Simulation summary

compound & case & functional & remark & vertical CTL from q = 0 to q = -1 with respect to the InP VBM [eV] & Franck-Condon shift in the final state of the 0 → -1 charge transition [eV] & vertical CTL from q = -1 to q = 0 with respect to the InP VBM [eV] & Franck-Condon shift in the final state of the -1 → 0 charge transition [eV] & ΔQ (0/-1) [amu^½ Å] \\
\hline
interstitial H in the near-interface region of the HfO$_{2}$/In-terminated InP(001) system & 4.5 Å into the InP from interface 2, the lower cation-terminated (001) face of InP against HfO2, bonded to 1 H at charge +1, bonded to 1 In at charge -1 & hybrid DFT (HSE06) & one site in one model; a metastable level; its depth differs with its charge; this method missed its lab check; includes rebonding & 1.87 & 0.84 & -0.22 & 1.25 & 16.4 \\